| Crystal | Symmetry | Case | Theory | Remark | Result | expt. |
|---|---|---|---|---|---|---|
| ordered Hf₀.₂₅Zr₀.₇₅O₂ | I4̄2m | Vac(Zr), Wyckoff position 2b at (0, 0, 0.5), most favourable chemical potential limit for the defect | r2SCAN with HSE06 band edges | - | defect formation energy of the +4 charge state for E_F at the valence band edge 0.37 eV; defect formation energy of the +3 charge state for E_F at the valence band edge 1.27 eV; defect formation energy of the +1 charge state for E_F at the valence band edge 4.19 eV; defect formation energy of the 0 charge state for E_F at the valence band edge 5.99 eV; defect formation energy of the -1 charge state for E_F at the valence band edge 7.90 eV; defect formation energy of the -2 charge state for E_F at the valence band edge 10.25 eV | - |
| ZnInPS | R3m | S on P's site | r2SCAN with HSE06 band edges | - | (+1/0) defect level above the top of the valence band 1.68 eV; (+1/0) defect level below the bottom of the conduction band 0.02 eV | - |
| Sr3B2S6 | C2/c | (001) surface, ending in S over Sr | DFT (r2SCAN) | - | tensile surface stress τ averaged over in-plane directions 0.5 N/m | - |
| berlinite (AlPO4) | P3121 | N on O's site, site 6c at 0.16 0.74 0.78 | r2SCAN with HSE06 band edges | - | (+1/0) defect level above the top of the valence band 1.41 eV; (+1/0) defect level below the bottom of the conduction band 6.30 eV; (0/-1) defect level above the top of the valence band 3.71 eV; (0/-1) defect level below the bottom of the conduction band 4.00 eV | - |
| (101) monoclinic TiO surface | - | terminated by TiO over TiO | DFT (r2SCAN) | - | work function 2.71 eV | TiO (phase not stated): work function = 4.7 eV (photoemission spectroscopy) |
| Bi2 Ge1 O5 | Cmc2₁ | N(O), on the 4a site, fractional coordinates 0, 0.42, 0.77 | r2SCAN with HSE06 band edges | - | N_unpaired (q = +1) 0.00; N_unpaired (q = 0) 1; N_unpaired (q = -1) 0.00 | - |
| (201) olivine-type Mg₂SiS₄ surface | Pnma | terminated by S over half a layer of Mg, MgS and S, from the bulk band edges | hybrid DFT (HSE06) | - | E_vac − E_CBM 2.85 eV | - |
| Ga1 La3 O6 | Cmc2₁ | Oᵢ | hybrid DFT (HSE06) | - | (+2/0) defect level above the top of the valence band 0.92 eV; (+2/0) defect level below the bottom of the conduction band 4.56 eV; (0/-2) defect level above the top of the valence band 2.51 eV; (0/-2) defect level below the bottom of the conduction band 2.97 eV | - |
| bixbyite In₂O₃ | Ia3̄ | N(O)–Hᵢ complex | hybrid DFT (HSE06) | - | metastable (+3/+2) defect level above the top of the valence band 1.10 eV; metastable (+3/+2) defect level below the bottom of the conduction band 1.50 eV; metastable (+2/+1) defect level above the top of the valence band 1.26 eV; metastable (+2/+1) defect level below the bottom of the conduction band 1.35 eV; metastable (+1/0) defect level above the top of the valence band 0.90 eV; metastable (+1/0) defect level below the bottom of the conduction band 1.70 eV | - |
| rutile GeO₂ | - | Al(Ge)–Vac(O) complex | DFT (r2SCAN) | - | relative energy of the most stable configuration found at 3.35 Å separation (q = +1, closest pair set to zero) 0.28 eV; relative energy of the most stable configuration found at 3.45 Å separation (q = +1, closest pair set to zero) 0.22 eV; relative energy of the most stable configuration found at 3.93 Å separation (q = +1, closest pair set to zero) 0.34 eV; relative energy of the most stable configuration found at 4.33 Å separation (q = +1, closest pair set to zero) 0.18 eV; relative energy of the most stable configuration found at 4.41 Å separation (q = +1, closest pair set to zero) 0.31 eV | - |
| (010) As2 Dy1 K3 S8 surface | C2/c | terminated by half a layer of K over KS₂ | r2SCAN+rVV10 | - | surface energy per unit area 0.33 J m-2 | - |
| Cd1 O6 Rb2 Se2 | R3̄m | In(Cd) | r2SCAN with HSE06 band edges | - | zero-phonon line (ZPL) for hole capture at q = -1 3.55 eV; Franck-Condon shift d_FC for capture of a hole by a center of charge -1 1.58 eV; average vibrational quantum for hole capture by a center of charge -1 36 meV; HR factor S, lower limit (h⁺ capture, charge state -1) 43.2; classical barrier for nonradiative hole capture in charge state -1 0.61 eV; peak emission energy E_em for hole capture at charge -1 (if radiative) 1.97 eV | - |
| (110) Er1 Zn12 surface | I4/mmm | terminated by half a layer of Zn over 2 Zn and 2 Zn | DFT (r2SCAN) | - | work function 4.29 eV | - |
| ScRuMn | P6₃/mmc | randomly mixed alloy | DFT (r2SCAN) | - | V/N 16.2 Å^3/atom | - |
| SmAu2In | Fm-3m | (111) surface, ending in Au over Sm | DFT (r2SCAN) | - | work function 4.16 eV | - |
| As1 P1 Si1 Zn1 | I2₁2₁2₁ | Si(Zn) | r2SCAN with HSE06 band edges | - | (+2/+1) defect level above the top of the valence band 1.16 eV; (+2/+1) defect level below the bottom of the conduction band 0.66 eV; (+1/0) defect level above the top of the valence band 1.51 eV; (+1/0) defect level below the bottom of the conduction band 0.30 eV | - |
| wurtzite ZnO | P6₃mc | Au(Zn) | DD-RSH-CAM | further charges may be stable | zero-phonon line (ZPL) for hole capture at q = -1 2.51 eV; Franck-Condon shift d_FC for capture of a hole by a center of charge -1 0.80 eV; average vibrational quantum for hole capture by a center of charge -1 49 meV; classical barrier for nonradiative hole capture in charge state -1 0.92 eV; peak emission energy E_em for hole capture at charge -1 (if radiative) 1.71 eV; spectral width of the emission at T = 300 K (h⁺ capture, initial q = -1) 0.54 eV | - |
| (101̄4) 9R-BaRuO₃ surface | R3̄m | terminated by Ru over 2 O, from the bulk band edges | DFT (r2SCAN) | - | E_vac − E_VBM 4.44 eV | - |
| zinc-blende GaAs | F-43m | Se on As's site next to a vacancy of Ga | DFT (r2SCAN) | - | relative energy of the most stable configuration found at 4.7 Å separation (q = -2, closest pair set to zero) 0.63 eV | - |
| (0001) Rb1 S2 Y1 surface | R3̄m | terminated by half a layer of Rb over S, from the bulk band edges | r2SCAN+rVV10 | - | E_vac − E_CBM -0.77 eV | - |
| (111̄) Fe1 O11 P3 surface | C2/c | terminated by O over half a layer of O, O, P, half a layer of O, O, O and P, from the bulk band edges | hybrid DFT (HSE06) | - | E_vac − E_CBM 6.75 eV | - |
| AgGaₓRh₁₋ₓO₂ (x = 0.5) | R3̄m | randomly mixed alloy | DFT (r2SCAN) | - | V/N 12.4 Å^3/atom | - |
| Bi1 Sb3 Se6 | P2₁/m | Te(Sb), on the 2e position, fractional coordinates 0.35, 0.25, 0.93 | r2SCAN+rVV10 with HSE06 band edges | - | (+1/-1) defect level above the top of the valence band 0.58 eV; (+1/-1) defect level below the bottom of the conduction band 0.25 eV | - |
| SnAl₄O₇ | #31 | Nd-on-Sn substitution | r2SCAN with HSE06 band edges | further charges may be stable | zero-phonon line (ZPL) for hole capture at q = 0 3.52 eV; Franck-Condon shift d_FC for capture of a hole by a center of charge 0 1.52 eV; average vibrational quantum for hole capture by a center of charge 0 45 meV; HR factor S, lower limit (h⁺ capture, charge state 0) 33.9; classical barrier for nonradiative hole capture in charge state 0 0.66 eV; peak emission energy E_em for hole capture at charge 0 (if radiative) 2.00 eV | - |